r2SCAN predicts that an O atom (bonded to 2 In and 1 Ga; 2.64 Å from the defect) at interstitial H (charge -1; as H on metal; nearest metals Zn at 1.8 Å, In at 1.9 Å, In at 2.8 Å, Ga at 2.8 Å and In at 3.1 Å) in low-density amorphous InGaZnO$_{4}$ (5.24 g/cm³) (remark: not checked against measurements; a learned potential made the glass; usually not the lowest form at this charge; without the cell's charged background, about 0.2 eV higher per unit of positive charge; with the core hole its sign may differ) has an initial-state O 1s binding-energy shift (relative to its element's mean in the defect-free film) of -0.15 eV and an initial-state O 1s binding-energy shift (relative to the same atom without the defect) of 0.03 eV.